{"formula": "reaction PtF6* + Si* → PtF5* + SiF* on Si-terminated PtSi(011) (axes b < a < c)", "xc": "rev-vdW-DF2", "remark": "this method puts whole depositions too far uphill", "energy of reaction with all species adsorbed separately [eV]": -2.22}
{"formula": "amorphous SiO_x (x = 1.5) in a supercell of composition Si44O66", "case": "reaction Si-O + HF → Si-F + H-O of one molecule with one Si-O bond, lowest found in a search over such bonds", "xc": "r²SCAN on r²SCAN+rVV10 geometries", "remark": "the same calculation in r2SCAN+rVV10 missed its lab check on reaction energies; the glass is a bond-switching model", "ΔE_rxn (vs. free molecule + empty glass, negative = favourable) [eV]": -0.55}
{"formula": "dried amorphous SiO2, with strained, exposed Si and 1.4 free OH per nm²", "case": "C atom (in C5HF6O2; bonded to H and 2 C) of reacted hexafluoroacetylacetone (enol) (split into C5HF6O2 (on Si) and H (on O)), coverage 0.69 per nm²", "xc": "r²SCAN ΔSCF on r²SCAN+rVV10 geometries", "remark": "its lab check passed, but had no case like this; one small patch, and a learned potential made the glass; the surface is metastable, as it has a lower form; other products may be lower", "C 1s BE (vs. E_vac of the adsorbate-free surface, one-point calibration to experiment) [eV]": 291.22}
{"formula": "the gas-phase reaction Al(CH3)3 + B(OH)(OSiH3)2 → Al(OB(OSiH3)2)(CH3)2 + CH4", "case": "second reactant: a molecular model of boron's hydroxyl; surface modeled: silica", "xc": "transition-state theory with Eckart tunneling on r²SCAN-D4//ωB97X-D3(BJ)", "remark": "not checked against measurements; overstated, as the saddle lies below the reactants", "log₁₀[k∞(100 °C)/(cm³ molec⁻¹ s⁻¹)]": -11.5, "log₁₀[k∞(200 °C)/(cm³ molec⁻¹ s⁻¹)]": -12.2, "log₁₀[k∞(300 °C)/(cm³ molec⁻¹ s⁻¹)]": -12.7, "log₁₀[k∞(400 °C)/(cm³ molec⁻¹ s⁻¹)]": -13.0}
{"formula": "Pt(111) at a terrace loading of 0.9 F/nm²", "case": "etch step *PtF5 + *F → PtF6(g) (the Pt is an adatom, and takes F from the terrace), 1.07 nm² cell", "xc": "RPBE//r²SCAN+rVV10", "remark": "not checked against measurements; a higher saddle may lie on the way; a lower path may exist; its electronic state is in doubt; other bonds change too", "ΔE‡ [eV]": 0.97, "reverse activation barrier relative to the adsorbed products [eV]": 0.82}
{"formula": "gas-phase dissociative electron attachment e⁻ + Rh(thd)(CO)2 → Rh(CO)2⁻ + thd", "case": "thd: 2,2,6,6-tetramethyl-3,5-heptanedionato", "xc": "ωB97M-V//ωB97X-D3(BJ)", "remark": "not checked against measurements", "thermochemical threshold at 0 K [eV]": 2.40}
{"formula": "m-zirconium(IV) oxide", "case": "Si_Zr–Va_O, charge +2, on the O site with 4 Zr at 2.15 to 2.27 Å and the O site with 3 Zr at 2.05 to 2.16 Å, atom: Si with 4 O at 1.66 to 1.70 Å, part of the defect", "xc": "PBEsol ΔSCF on r²SCAN geometries", "remark": "such values missed their lab check; the frozen core may make Si's shifts 10 to 20% too large", "Si 2p XPS chemical shift vs. Si on the Zr site (q = 0) [eV]": 0.20}
{"formula": "amorphous InGaZnO4 (cooled at 270 K/ps)", "case": "In atom (with a share of the trapped electrons; neighbours O at 2.16, 2.19, 2.19, 2.25 and 2.55 Å; nearest metal Zn at 2.63 Å; 2.0 Å from the defect) at an O vacancy (charge 0; the missing O was bonded to 1 In, 1 Ga and 2 Zn; nearest metals Zn at 1.8 Å, Ga at 1.9 Å, In at 2.0 Å, Zn at 2.5 Å and Zn at 3.7 Å)", "xc": "r2SCAN", "remark": "not checked against measurements; a learned potential made the glass; with the core hole its sign may differ", "initial-state indium 1s core-electron binding energy minus its mean value in the film without defects [eV]": 0.34, "initial-state ΔBE(In 1s) vs. the same atom without the defect [eV]": 0.20}
{"formula": "[Y(C4H4O6)(H2O)5]⁺ in aqueous solution", "case": "dodecahedral, singlet, ligand bound by 1 alcohol OH and 2 carboxyl O, protonated at alcohol O and coordinated alcohol O; ligand, in any protonation state: L-tartrate", "xc": "ωB97M-V/SMD//B3LYP-D4 with no outer waters", "net atomic charge of yttrium from intrinsic atomic orbitals [e]": 1.43, "intrinsic atomic orbital charge on the L-tartrate ligand [e]": -1.31, "mean IAO charge of the aqua ligands [e]": 0.18, "intrinsic atomic orbital (IAO) charge of the most positive hydrogen [e]": 0.436}
{"formula": "reaction MoCp(NO)* → Mo(NO)* + (Cp)* on Mo(321)", "xc": "harmonic transition-state theory on optB88-vdW//rev-vdW-DF2", "remark": "the same calculation in rev-vdW-DF2 missed its lab check on barriers; DFT didn't follow the whole path", "log10(k1/s⁻¹), forward step, T = 200 °C": 5.3, "log10(k1/s⁻¹), forward step, T = 300 °C": 6.8, "log10(k1/s⁻¹), forward step, T = 400 °C": 7.9}
{"formula": "wurtzite gallium mononitride", "case": "point defect Ru_i, net spin 0 μB at charge +2 and 1 μB at charge +1", "xc": "DD-r²SCAN", "remark": "one charge is never the lowest (negative U); from an extrapolated curve; such barriers missed their lab check, and real ones can be far lower", "classical electron trapping barrier from configuration-coordinate potential energy curves, defect charge +2 before capture [eV]": 0.00}
{"formula": "bare α-Al2O3(0001)", "case": "reaction CCTBA → CO* + C11H10Co2O5* (dissociative adsorption), 1.37 nm² cell", "xc": "r²SCAN+rVV10", "transition-state interatomic distance of the Co–O bond made in the reaction [Å]": 2.52, "transition-state interatomic distance of the C–Al bond made in the reaction [Å]": 2.11, "TS bond length of the Co–C bond that is cleaved [Å]": 3.12, "lower bound on the imaginary mode frequency at the first-order saddle point [cm^-1]": 39}
{"formula": "amorphous indium gallium zinc oxide with an atomic ratio of In:Ga:Zn = 2:1:2", "case": "hydroxyl's O at interstitial H (charge +1)", "xc": "r²SCAN with half a core hole", "remark": "such values missed their lab check; a learned potential made the glass; some sites aren't minima in HSE06; some sites include a lasting rearrangement of the glass", "mean of 14 site-resolved O K-edge NEXAFS onsets (threshold of 0.25 Mb, spectra broadened by 1 eV and calibrated to the experimental peak of ZnO) [eV]": 533.48, "14-site minimum of the O K-shell photoabsorption threshold Eth (0.25 Mb crossing, 1 eV smearing, calibrated to the experimental ZnO peak position) [eV]": 532.52, "photon energy at which the O K-edge absorption cross-section rises to 0.25 Mb (highest of 14 sites, 1 eV broadening, calibrated on the experimental ZnO peak) [eV]": 534.80, "SD (1σ) of the O K-edge XANES onset energy over 14 sites [eV]": 0.68, "mean O K-edge leading-edge position at 0.25 Mb for the 3 sites with 2 In and 1 Zn in the first coordination shell (1 eV broadening, calibrated to the experimental ZnO peak position) [eV]": 532.84, "mean O K-edge leading-edge position at 0.25 Mb for the 3 sites with 1 In and 1 Zn in the first coordination shell (1 eV broadening, calibrated to the experimental ZnO peak position) [eV]": 533.39}
{"formula": "one O-for-Al substitution 2.3 Å deep in θ-CuAl2(001) with Al termination", "case": "O relaxes off the site", "xc": "rev-vdW-DF2", "remark": "this method missed its lab check on pure metals; metastable, as the impurity lies lower away from the site", "E_sub (O from H2O(g) − H2(g), Al to Al(s)) [eV]": -0.52, "segregation energy relative to the equivalent site 4.7 Å below the surface (negative if this site is favored) [eV]": 0.08}
{"formula": "gas-phase dissociative ionization e⁻ + PhNO2 → C6H4NO2⁺ (SMILES O=[N+]([O-])c1[c]cccc1) (rearranged) + H + 2 e⁻", "case": "parent molecule: nitrobenzene", "xc": "B2GP-PLYP-D3(BJ)//ωB97X-D3(BJ)", "remark": "this method's mean absolute error is over its lab check's limit", "thermochemical threshold at 0 K [eV]": 12.49}
{"formula": "diamond cubic elemental silicon", "sg": "No. 227", "case": "point defect S_Si, charge +1, spin 1/2, about C3v symmetry, nucleus: Si with 3 Si at 2.35 Å and 1 S at 2.45 Å, with the most spin, mean of 3 alike", "xc": "HSE06", "local spin population from Voronoi analysis [electrons]": 0.117, "Ns↑ − Ns↓ in the atom's PAW sphere [electrons]": 0.004, "net p-electron spin within the atom's projector augmented-wave sphere [electrons]": 0.039}
{"formula": "gas-phase reaction TaF5 + NH3 → TaF4(NH2) + HF", "xc": "ωB97M(2)//PBE0-D3(BJ)", "remark": "not checked against measurements; the saddle lies below the separated products; the barrier from the reactants' complex may be much higher", "enthalpy of activation at 298 K (one step, relative to separated reactants) [kJ/mol]": 41.8}
{"formula": "gas-phase dissociative electron attachment e⁻ + SnMe2F2 → SnMe2F + F⁻", "xc": "B2GP-PLYP-D3(BJ)//ωB97X-D3(BJ)", "remark": "not checked against measurements", "thermochemical threshold at 0 K [eV]": 1.81}
{"formula": "gas-phase ion-pair formation e⁻ + ZrF4(NMe3) → ZrF4⁻ + NMe3⁺ + e⁻", "xc": "r²SCAN-D4//ωB97X-D3(BJ)", "remark": "not checked against measurements", "thermochemical threshold at 0 K [eV]": 8.01}
{"formula": "isolated neutral Nb–Te diatomic system", "case": "lowest electronic state found, relative to the separate atoms", "xc": "scalar-relativistic CCSD(T)", "remark": "not checked against measurements", "interaction potential at an internuclear distance of 1.4 Å [eV]": 52.78, "interaction potential at an internuclear distance of 1.5 Å [eV]": 34.62, "interaction potential at an internuclear distance of 1.6 Å [eV]": 22.08, "interaction potential at an internuclear distance of 1.8 Å [eV]": 6.987, "interaction potential at an internuclear distance of 2 Å [eV]": -0.017, "interaction potential at an internuclear distance of 2.2 Å [eV]": -2.969}
{"formula": "gas-phase dissociative ionization e⁻ + Si(O)MeCl → SiMeCl⁺ + O + 2 e⁻", "xc": "B2GP-PLYP-D3(BJ)//ωB97X-D3(BJ)", "remark": "not checked against measurements", "thermochemical threshold at 0 K [eV]": 14.61}
{"formula": "bare wurtzite ZnO(10-10)", "case": "surface Zn atom (bonded to 3 O, and to N of the adsorbate; level with the adsorbate-free surface's top heavy atom; Zn-O 1.91 to 2.01 Å, Zn-adsorbate N 2.04 Å) beside the adsorbed product of the step Hf(NMe2)4 → Hf(NMe2)3* + NMe2*, coverage 0.75 per nm²", "xc": "HSE06 ΔSCF on r²SCAN+rVV10 geometries", "remark": "its lab check passed, but had no case like this; its calibration, in a metal, may not carry over; the product may have lower forms", "Zn 2p3/2 BE (vs. E_vac of the adsorbate-free surface, one-point calibration to experiment) [eV]": 1026.13}
{"formula": "Co at the Σ13 (431)[-111] symmetric tilt grain boundary in fcc Cu", "case": "substituting for Cu, 3.07 solute atoms per nm²", "xc": "r²SCAN + Landauer transport", "remark": "this method missed its lab check on pure metals' clean boundaries; the functionals differ widely on the added resistance; what a magnetic solute adds depends strongly on the functional; may not be converged", "specific resistance of the spin-up channel [fΩ m²]": 0.303, "spin-down channel area-specific resistance [fΩ m²]": 0.521}
{"formula": "layered hexagonal (held flat) Al0.75Sc0.25N with compensating vacancies on 4.17% of the cation sites and compensating vacancies on 4.17% of the N sites", "case": "stress-free, one quasi-random Al34Sc12N46 cell", "xc": "PBEsol", "remark": "not checked against measurements", "E − Ewz [meV per formula unit]": 38.7}